DFT results

Mn2Fe5SiB2 (P4/mbm, #127) was studied in DFT (r2SCAN), where its mean Bader basin volume (Mn) equals 10.2 Å³, its mean Bader basin volume (Fe) equals 10.7 Å³, its mean Bader basin volume (Si) equals 11.4 Å³ and its mean Bader basin volume (B) equals 8.0 Å³.
Within DFT (r2SCAN), PdCu6Ge (P-6m2) is found to have a shear modulus of 47.7 GPa, a Young's modulus of 130 GPa, a Poisson ratio of 0.36, a density of 9.41 g/cm³, a hydrostatic bulk modulus of 158 GPa and a universal anisotropy index of 0.27.